First-principles data

r2SCAN on r2SCAN+rVV10 geometries predicts that an unsupported (100) nanosheet comprising 6 cationic layers of orthorhombic Pca21-HfO<sub>2</sub> (2 Nd_Hf (2nd cation layer) + 1 V_O per 1×2 cell, cell area 51 Å², clean slab, polar axis ∥ [001]) (remark: not checked against measurements; the doped film is only metastable) has a Nd solution energy with hexagonal Nd<sub>2</sub>O<sub>3</sub> as source and monoclinic HfO<sub>2</sub> as sink of 0.650 eV per Nd and a change in vacuum-level offset upon doping (face nearer the dopants minus far face) of -0.96 eV.